Formula & Space group & Case & Functional & Remark & Result \\
\hline
trigonal LiRhS2 & P-3m1 & - & DFT (LDA) & - & elastic Debye temperature 407.1 K \\
SrCa2SSe2 & Immm & - & DFT (r2SCAN) & - & mean electronic relative permittivity 4.808; long-wavelength refractive index (mean over directions) 2.193 \\
tetragonal CoNi3 & I4/mmm & - & PET-OMat-S (machine-learned potential) & - & volume 11 Å³ per atom \\
ZrPd3 & I4/mmm & - & hybrid DFT (HSE06) & - & elastic Debye temperature 349.1 K \\
orthorhombic CsCuCdSe2 & Cmme & - & AK13 & - & mean electron effective mass 0.61 electron masses \\
Zr4Sn2CN & P-3m1 & - & PET-OMat-S (machine-learned potential) & - & formation energy -1.0 eV per atom \\
orthorhombic Ti3MoSi2 & Fmm2 & - & DFT (LDA) & - & density of states within about 0.2 eV of the Fermi level 0.786 states/eV per atom \\
SnPtTe4 & Imma & - & DFT (r2SCAN) & - & formation energy -0.3 eV per atom \\
orthorhombic TiWGe2Si2 & F222 & - & DFT-PBEsol & - & density of states within about 0.4 eV of the Fermi level 0.400 states/eV per atom \\
trigonal TaV2W3C3 & P3m1 & lattice fixed to that of TaNb2W3C3 & DFT (r2SCAN) & - & resistivity from phonons at 300 K (in the basal plane) 20.82 μΩ cm; resistivity from phonons at 300 K (along c) 24.54 μΩ cm; electron-phonon coupling constant λ 0.400; electrons' mean free path at 300 K 5.846 nm \\
SrCa3S4 & P4/mmm & -0.75% uniaxial strain along [110] & BEEF-vdW & without LO-TO splitting & highest zone-center phonon frequency 280 cm⁻¹ \\
orthorhombic V5Ge & Cmmm & lattice fixed to that of V5Sn & r2SCAN+SOC & - & density of states within about 0.2 eV of the Fermi level 0.888 states/eV per atom \\